Simulation summary

According to HSE, the (101) surface of Hf4TaN4 [I4/m] (11.4 Å film) has a density of states within about 0.2 eV of the Fermi energy of 0.356 states/eV per atom.
At the LDA level, a neutral copper interstitial in SrMgCu2 [P63/mmc] (32-atom cell, from the pure elements) (remark: doubtful: it includes the strain energy of another functional's geometry) shows a defect formation enthalpy ΔHf of 0.74 eV.
According to optB88-vdW, a (100)-oriented surface of RuIr2Cu2Al4 [I-4m2] (4.0 Å film) (remark: doubtful: the gap is so narrow that the bands may be crossed or inverted) has a calculated Eg (direct) of 0.177 eV.
At the HSE level, a (100)-oriented surface of MnAuAg [I4mm] (6.6 Å film) shows a calculated band gap of 0.00 eV.
At the HSE level, MgZn3Hf4N8 [C2] shows an onset of the high-absorption region (α ≥ 10/μm) of 4.602 eV, a R at 589 nm of 16.67 %, a RI at 589 nm of 2.380, an absorption index k at 589 nm of 0.000, a RI at 193 nm of 2.712 and an absorption index k at 193 nm of 1.488.
At the r²SCAN level, a neutral nickel-on-iron antisite defect (next to 6 Ni and 6 Pt) in Fe3Pt4Ni5 [P-4m2] (48-atom cell, from the pure elements) shows a defect formation enthalpy ΔHf of 0.64 eV.
According to BEEF-vdW, a substitutional indium impurity at the zinc site (12-fold site) in AgCu4Zn8 [C2/m] (1 in 16) (remark: doubtful: it includes the strain energy of another functional's geometry) has a substitution energy E_sub of 0.51 eV.
According to r²SCAN, a two-dimensional (2D) nanosheet of CuBi has an a-axis length of 4.241 angstrom, a lattice constant b of 5.127 angstrom and a geometric thickness (center to center of the outermost atoms) of 4.975 angstrom.
According to r²SCAN, Ba5SSe4 [Immm] has a ΔEf of -2.40 eV/atom.
According to GGA-PBEsol, the (010) surface of CsCo3O6 [C2/m] (8.4 Å film) has a net magnetic moment μ of 0.40 Bohr magnetons per atom.
According to GGA-PBEsol, Zr2PtGe [P21/m] has a bulk elastic modulus of 154 GPa.
According to rVV10, TaTi2SnSe8 [P3m1] has an elastic constant C33 of 43.86 GPa, an elastic constant C44 of 10.71 GPa and a polycrystalline Poisson's ratio ν (Hill average) of 0.262.
According to r2SCAN+SOC, a substitutional barium impurity at the cesium site in CsAgCl3 [I4/mmm] (1 in 6) has a density of states within about 0.4 eV of the Fermi energy of 0.255 states/eV per atom.
According to GGA-PBEsol, antiperovskite Sr3GeO [Pnma] has a ΔEf of -1.49 eV/atom.
At the rVV10 level, a sheet of Te2As2S [R-3m] (3 layers) shows a VBM depth below vacuum of 5.05 eV.
According to r²SCAN, a substitutional phosphorus impurity at the oxygen site (4-fold site) in T′-phase lanthanum cuprate (1 in 20) has an a-axis length of 4.019 angstrom, a lattice parameter c of 12.91 angstrom, an average bond length at the dopant site (4 nearest neighbors) of 2.232 angstrom and a per-atom volume change ΔV/V0 of 3.698 %.
According to optB88-vdW, K substituting for Ba in BaPd5 [P6/mmm] (1 in 6) has a density of states within about 0.4 eV of the Fermi energy of 0.905 states/eV per atom.
According to PBEsol+DMFT, CaNiPd3Ga6 [P-6m2] has a max. long-lived d moment (PM state) of 0.027 μ_B, a maximum instantaneous local moment of a d shell of 0.960 μ_B and a mass enhancement factor of 1.024.
At the EV93 level, a substitutional lead impurity at the lithium site (site 1 of 2) in wurtz-kesterite Li2ZnSnS4 (1 in 8) shows a net spin magnetic moment per cell of 0.993 μ_B and a maximum local spin moment of 0.246 μ_B.
According to vdW-DF2, a substitutional manganese impurity at the platinum site in A15 Nb3Pt (1 in 8) (remark: doubtful: it includes the strain energy of another functional's geometry) has a substitution energy E_sub of 0.97 eV.
According to SG4, a (11-20)-oriented surface of InAl4N2P3 [R3m] (7.3 Å film) has an electron affinity (EA) of 4.11 eV.
According to HSE12s, SnPt3S8 [P2/m] has a calculated band gap of 1.91 eV.
At the PET-OMat-S (machine-learned potential) level, a (010)-oriented surface of VNbO4 [Cmm2] (10.0 Å film) shows a specific surface energy of 0.55 J/m^2.
At the TM level, a neutral Bi-on-Sc antisite (4-fold site) in Sc4BiS2 [P21/m] (28-atom cell, from the pure elements) (remark: doubtful: it includes the strain energy of another functional's geometry) shows a defect formation enthalpy ΔHf of 3.11 eV.
According to vdW-DF-cx, a substitutional ruthenium impurity at the iron site in LiFeSn2O6 [C2/c] (1 in 4) (remark: not the ground state) has a calculated E_LUMO − E_HOMO of 0.192 eV.
At the r²SCAN level, a (100)-oriented surface of Ba2CdP2 [Cmc21] (8.9 Å film) shows a calculated Eg (direct) of 0.980 eV.
At the r²SCAN level, a neutral selenium vacancy in uranium oxyselenide [P4/nmm] (24-atom cell) shows a net spin magnetic moment per cell of 18 μ_B and a maximum local spin moment of 2.250 μ_B.
At the r2SCAN+D3(BJ) level, Br substituting for Se in chalcopyrite CuAlSe2 [I-42d] (1 in 16) shows a calculated largest gap near EF of 0.930 eV and a calculated E_LUMO − E_HOMO of 0.000 eV. Experimentally, undoped CuAlSe2 (chalcopyrite, I-42d) has a band gap of 2.67 eV.
According to r2SCAN-L, a substitutional palladium impurity at the cobalt site in FeCo2Pt [P4/mmm] (1 in 16) has a density of states within about 0.4 eV of the Fermi energy of 0.852 states/eV per atom, a spin polarisation near the Fermi level of -54.81 %, a net spin magnetic moment per cell of 51.57 μ_B and a maximum local spin moment of 2.896 μ_B.
According to HISS+SOC, a (100)-oriented surface of Au2SnBi [Pmmn] (6.6 Å film) has a WF of 4.51 eV.
At the GGA-PBEsol level, a neutral silver interstitial in KAgHfF6 [P312] (27-atom cell) shows a net spin magnetic moment per cell of 0.927 μ_B and a maximum local spin moment of 0.161 μ_B.
According to GGA-PBEsol, a (110)-oriented surface of TaPt [Pmma] (9.5 Å film) has a density of states within about 0.2 eV of the Fermi energy of 0.960 states/eV per atom.